formula	case	method	remark	result
splitting of Si(OSiH$_{3}$)$_{2}$(OH)-OSiH$_{3}$ (model cluster for SiO$_{2}$) at its Si–O bond by the HF$_{2}$⁻ anion together with the NH$_{4}$⁺ cation in aqueous medium	reactants plus 3 explicit H2O, preformed etchant complex conc. 1 M, associative mechanism	r2SCAN-D4/SMD//B3LYP-D4	this method missed its lab check	Gibbs free energy of activation ΔG‡ at 25 °C for the greatest climb from the reactants or any previously reached minimum 49.9 kJ/mol; log10 of the Eyring rate constant per bond (s⁻¹) at 25 °C and 1 M preassociated etchant 4.1
amorphous oxide with a metal composition of In:Ga:Zn = 3:1:1	In atom (bonded to 5 O; 3.47 Å from the defect) at interstitial H (charge -1; as H on metal; nearest metals Zn at 1.7 Å, In at 1.9 Å, Zn at 2.3 Å, In at 2.7 Å and In at 3.3 Å)	DFT (r2SCAN)	such values missed their lab check, which had only other elements; a learned potential made the glass; usually not the lowest form at this charge; includes a lasting rearrangement of the glass	¹¹⁵In quadrupole coupling C_Q (eQV_zz/h) 203 MHz; η (EFG) 0.85
La-doped wurtzite Al$_{0.75}$Sc$_{0.25}$N with La on 8.33% of cation sites	(0001) thin film, in-plane biaxial strain -3%, one Al$_{32}$Sc$_{12}$La$_{4}$N$_{48}$ quasirandom supercell, homogeneous ferroelectric switching along the path through the planar h-BN-like configuration	HSE06 on r2SCAN+rVV10 geometries	-	calculated electronic band gap (at the transition state) 2.62 eV
bare W(110)	reaction HCOOH → CHO2* + H* (by C-H scission), 1.13 nm² cell	rev-vdW-DF2//r2SCAN+rVV10	not checked against measurements	reaction energy with the products still adsorbed, referenced to the separated reactants -2.16 eV
surface decomposition of CH$_{2}$CC* to CHCC* + H* on the Si termination of CoSi$_{2}$(111)	-	optB88-vdW//rev-vdW-DF2	not checked against measurements	reaction energy E$_{rxn}$, non-interacting separate adsorbates 0.42 eV
gas-phase reaction TiCl3(NEtMe) → TiCl2(NEtMe) + Cl	-	a collision-limit estimate on PBE0-D3(BJ)	not checked against measurements	maximum possible log10 k∞ at 200 °C, k∞ in s⁻¹ -26.7; maximum possible log10 k∞ at 300 °C, k∞ in s⁻¹ -19.0; maximum possible log10 k∞ at 400 °C, k∞ in s⁻¹ -13.7
HfO$_{2}$:Ce (Pca2₁, Ce on 6.25% of cation sites)	film orientation (001), biaxial strain +2%, alloy model: one Hf$_{30}$Ce$_{2}$O$_{64}$ SQS, domain state: single, tensor axes: 1 = long axis, 3 = P direction from the fluorite reference	DFT-LDA	not checked against measurements	C11 319 GPa; C22 385 GPa; C33 356 GPa; C23 122 GPa; C13 101 GPa; C12 112 GPa
Ta at the Σ7 (0001) twist grain boundary in hcp Ru	substituting on the most compressed Ru site, one solute atom per 1.33 nm²	DFT (r2SCAN)	this method missed its lab check	solute binding energy relative to a substitutional site in bulk Ru, negative if bound -0.02 eV
one H atom captured in an O vacancy in a-InGaZnO_x (In:Ga:Zn = 1:3:6)	averaged over sites	DD-PBE0	a learned potential made the glass; not checked against measurements	reaction energy per H atom for vacancy filling by H$_{2}$ gas (negative if favourable), vacancy charge 0 empty and +1 filled, E$_{F}$ at the conduction band minimum 0.10 eV; reaction energy per H atom for vacancy filling by H$_{2}$ gas (negative if favourable), vacancy charge +2 empty and +1 filled, E$_{F}$ at the conduction band minimum -1.14 eV
CoCp(CO)2 adsorbed on β-Si3N4(0001) with 6.0 F and 6.0 NH per nm²	molecularly adsorbed at 0.67 per nm²	r2SCAN+rVV10	-	closest nonbonded contact between adsorbate C and surface H 2.51 Å; largest change in Co–C bond distance upon adsorption -0.040 Å; largest change in C-C bond length on adsorption -0.028 Å
[GeF$_{3}$(OH)(H$_{2}$O)$_{2}$] in water	singlet state, octahedral geometry	ωB97M-V/SMD//B3LYP-D4 with no outer waters	-	IAO charge on Ge 1.84 e; average IAO charge per F ligand -0.61 e; OH ligand charge (IAO) -0.49 e; mean IAO fragment charge per aquo ligand 0.24 e; charge of the most positive hydrogen atom in the intrinsic atomic orbital basis 0.453 e
unsupported 8-cation-layer (110) slab cleaved from ferroelectric o-ZrO$_{2}$ (Pca21)	polar c axis, coverage of 3 NH$_{3}$ per 37 Å² on each face	r2SCAN+rVV10	not checked against measurements	surface energy per unit area (mean of both faces, relative to the crystal and free NH3 at 0 K) 0.32 J m⁻²; energy above the monoclinic bulk (space group P21/c), with NH$_{3}$ referenced to the free molecule at 0 K 127.3 meV per cation; bulk energy difference ΔE, parent phase minus monoclinic (P21/c) phase 34.8 meV per cation; adsorption energy per NH$_{3}$ relative to the bare film (negative if favorable) -1.211 eV